Computed values

At the rev-vdW-DF2 level, the surface reaction SiH4* + F* → SiH3* + HF* on the Si-terminated (112) surface of tetragonal MoSi2 shows a Si-H separation at the saddle point for the dissociating bond of 1.87 Å, a d(H–F) at the transition state for the incipient bond of 1.26 Å, a TS imaginary mode frequency with a frozen slab (absolute value) of 1068 1/cm, a net Bader charge of the adsorbate at the transition state of -0.50 e and a ΔE_ZPE‡ for the forward reaction of -0.10 eV.